Simulation summary

At the r²SCAN level, Li4Th3Si4 (space group Immm) shows an average volume per atom of 19.7 Å³/atom. At the r2SCAN+rVV10, Reuss's bound at 300 K level, Ti2Ge (space group P-62m) shows a Reuss bulk modulus KR at room temperature (r2SCAN) of 137.5 GPa. At the HSE06 level, Ta12MoO33 (space group C2) shows a calculated min. direct gap of 4.17 eV, a ρ of 7.32 g/cm³ and a ΔE vs. competing phases of -19 meV/atom. At the HSE06 level, Ga2SiTe (space group Pna2_1) shows an average volume per atom of 26.0 Å³/atom.